Simulation summary

Compound, Case, Method, Remark, Shortest bond length Al-Ni [Å], Longest bond length Al-Ni [Å], Shortest bond length Al-Al [Å], Longest bond length Al-Al [Å], Bond length Al-F (to the adsorbate) [Å]
bare NiAl(110) surface, "surface Al atom (bonded to 6 Ni and 3 Al, and to F of the adsorbate; 0.2 Å above the adsorbate-free surface's top heavy atom; one of 4 alike) beside intact adsorbed WF6, coverage 1.08 × 10¹⁴ cm⁻²", r²SCAN+rVV10, "partly dissociated, with a bond stretched by over 18%; may be in another magnetic state; at best metastable, as a reacted form is lower", 2.47, 2.67, 2.83, 2.99, 1.86